Computed values

crystal, symmetry, case, method, remark, result
"hydroxyl-terminated β-Ga2O3(010), 5.8 terminal OH and 5.8 bridging OH per nm²", -, "reaction O-GaMe2* + O → O-GaOMe* + Me (ligand's substitution by a radical; following O-H* + GaMe3 → O-GaMe2* + CH4; the grafted Ga is bonded to one O and one OH of the surface), 1.37 nm² cell", r²SCAN+rVV10, -, "zero-point vibrational energy (ZPVE) correction to the barrier height, measured from the adsorbed state -0.02 eV; difference in zero-point energy between the transition state and the separated reactants 0.00 eV; zero-point energy correction to the adsorption energy before reaction 0.03 eV; ZPE contribution to the overall reaction energy, with reactants and products both at infinite separation -0.11 eV"
c-Si, -, "S_Si–N_i pair, charge 0, spin 1/2, about Cs symmetry, nucleus: S with 3 Si at 2.30 to 2.34 Å, part of the defect, 2.34 Å from the atom with the most spin", r²SCAN on HSE06 geometries, the cell is far too small for this state, CQ(³³S) 25.2 MHz; ∫(ρ↑ − ρ↓) dV over the atom's Voronoi cell 0.037 electrons
hydroxylated monoclinic HfO2(-111) with terminal and bridging OH densities of 2.3 and 2.3 nm⁻² respectively, -, "band of the O-H stretch of hydrogen-bonded OH bonded to two Hf (the lower in wavenumber of 2 such; one mode per cell) at the reacting site after the step O-H* + MoF6 → O-MoF5* + HF, 1.3 nm² cell", r²SCAN+rVV10, "not checked against measurements; other bonds also changed, which the equation doesn't show; the product may have lower forms", infrared intensity per cell for polarization perpendicular to the surface 30 km/mol
amorphous In-Ga-Zn oxide (In:Ga:Zn = 3:1:1), -, "In atom (bonded to 4 O; to 6 O without the defect; 2.28 Å from the defect) at an O vacancy holding one H (charge +1; as H on metal; the missing O was bonded to 2 In, 1 Ga and 1 Zn; nearest metals Ga at 1.7 Å, In at 2.2 Å, In at 2.3 Å, Zn at 2.7 Å and Ga at 3.2 Å)", r²SCAN, "such values missed their lab check, which had only other elements; a learned potential made the glass; includes a lasting rearrangement of the glass; the sign means little, as η is near 1", C_Q(¹¹⁵In) 281 MHz; η (EFG) 0.90
zinc-blende GaAs, -, "W_Ga center, charge 0, spin 1/2, about D2d symmetry, nucleus: As with 4 Ga at 2.45 to 2.46 Å, 6.17 Å from the atom with the most spin, mean of 4 alike", DD-PBE0 on HSE06 geometries, the ground state is unsure; the isotropic part lacks core polarization, isotropic part of the ⁷⁵As hyperfine interaction 9.79 MHz; axial component T of the As-75 hyperfine tensor (A∥ = a_iso + 2T) 1.55 MHz
reaction Ru(Me-amd)2(CO)2* → Ru(Me-amd)(CO)2* + Me-amd* on Ru(0001) precovered with 5.0 O per nm², -, "1.59 nm² cell, Me-amd: N,N'-dimethylacetamidinate", optB88-vdW//rev-vdW-DF2, the same calculation in rev-vdW-DF2 missed its lab check on clean surfaces' barriers, activation energy from the adsorbed reactant 0.48 eV; TS energy vs. gas-phase reactant -3.28 eV
α-GaN, -, "Sc_Ga–N_i pair, charge +2, spin 1/2, about Cs symmetry, nucleus: Ga with 4 N at 1.89 to 2.04 Å, 2.04 Å from the atom with the most spin, mean of 2 alike", PBEsol on HSE06 geometries, the isotropic part lacks core polarization, ⁶⁹Ga isotropic hyperfine coupling 64.9 MHz; axial hyperfine coupling constant b of ⁶⁹Ga (with A∥ = a + 2b) 21.5 MHz
a-InGaO (In:Ga = 1:1), -, "H atom (neighbours Ga at 1.56 Å (which has 3 O); nearest O at 2.77 and 2.84 Å) at an O vacancy holding one H (charge -1; as H on metal; the missing O was bonded to 1 In and 2 Ga; nearest metals Ga at 2.0 Å, Ga at 2.2 Å, In at 2.3 Å, In at 2.8 Å and In at 3.5 Å)", r²SCAN, "such values missed their lab check, which had only other elements; a learned potential made the glass; metals trap two of the electrons, and in HSE06 such forms are almost never as stable as charge +1; includes a lasting rearrangement of the glass", ²H NMR quadrupolar coupling parameter C_Q 0.075 MHz; η (EFG) 0.09
α-quartz SiO2, -, "Ga_Si–Li_i pair, charge -1, spin 1/2, about C1 symmetry, nucleus: Si with 4 O at 1.58 to 1.64 Å, 3.39 Å from the atom with the most spin", HSE06, this charge is never the stable one; the isotropic part lacks core polarization, ²⁹Si principal hyperfine coupling constant (smallest in magnitude) -14.1 MHz; median-magnitude eigenvalue of A(²⁹Si) -14.2 MHz; silicon-29 hyperfine interaction along the principal axis of strongest coupling -15.8 MHz
Σ3 (111)/[1-10] symmetric tilt boundary in face-centred cubic Au, -, "pulled along its normal at 0 K with the lateral lattice held, 12-site bicrystal 2.9 Å across at its narrowest with boundaries 14 Å apart, 450 eV cutoff, strain counted from the clean bicrystal's length", r²SCAN, "a rearranged structure's, as it gave way in part first, so it may depend much on the loading steps", "maximally elongated Au–Au bond length at maximum stress 4.24 angstrom; radius of the largest empty sphere at the stress maximum, to the nearest atomic centre 2.2 angstrom; peak sideways sliding between neighbouring atoms at σ_max 1.8 angstrom"
bixbyite In2O3, Ia-3, "Ga on In's site next to a vacancy of In, in its lowest form at each charge", r²SCAN, not checked against measurements, "lowest principal value of the force dipole tensor at defect charge q = -3, Fermi level at the top of the valence band (positive when it dilates the crystal) -2.5 eV; elastic dipole tensor, middle principal component, q = -3, EF at VBM, positive if the defect expands the lattice -1.3 eV; largest elastic dipole eigenvalue at charge -3, Fermi energy at the valence-band maximum (positive if the lattice expands) 4.3 eV"
β-Si3N4(0001) surface terminated with 6.0 F and 6.0 NH per nm², -, "etch step (*N)SiF3 + Cl(g) → *N• + SiClF3(g) (Cl• breaking the last Si-N back bond, from the Si side; once the site has reacted with 2 HF), 1.50 nm² cell", HSE06-D3(BJ)//r²SCAN+rVV10 with a ωB97M-V cluster correction, r2SCAN+rVV10 missed its lab check on barriers; semilocal DFT tends to lower or remove radicals' barriers, reverse activation barrier relative to the adsorbed products 0.53 eV
gas-phase dissociation Hf(NMe2)(OMe)⁺ → Hf(OMe) + NMe2⁺ (rearranged), -, -, ωB97M-V//ωB97X-D3(BJ), not checked against measurements, dissociation energy D_0 3.55 eV
a-InZnO (In:Zn = 1:3), -, "O atom (bonded to 1 In and 2 Zn at 1.88 to 2.10 Å), defect-free, quenched sample 6", HSE06 on r²SCAN geometries, such values missed their lab check; a learned potential made the glass, electric quadrupole coupling constant C_Q of the O-17 nucleus 2.98 MHz
"1st intermediate of Si-O cleavage by aq. HF2⁻ (SiF3-OSi(OH)3, cluster model for SiO2)", -, "1 further explicit water, etchant at 1 mol/L, associative path; at this point: adduct", ωB97M-V/SMD//B3LYP-D4, -, Si-O WBO (bond to leaving group) 0.68; net atomic charge of the silicon centre from intrinsic atomic orbitals 2.06 e; IAO partial charge of the leaving oxygen atom -1.03 e
CuAu-I ordered InGaAs2, P-4m2, "Fe on Ga's site, an ordered alloy, in its lowest form at each charge", HSE06, not checked against measurements, "relaxation volume in charge state 0 -0.9 Å^3; strain derivative of the formation energy in charge state 0 under tensile biaxial strain in the (001) plane -7 meV/%; change in defect formation energy per % tensile strain, uniaxial stress along tetragonal [100], in charge state 0 -3 meV/%"